DFT results

crystal & case & functional & remark & isotropic Si-29 hyperfine coupling of the atom with the most spin (charge state 0) [MHz] \\
\hline
O vacancy with added F near the interface of SiO$_{2}$ on the polar faces of 4H-SiC & depth 3.1 Å in a-SiO$_{2}$ from interface 1, on Si-face 4H-SiC (0001) & HSE06 & one site in one model; this method missed its lab check & -1034.3 \\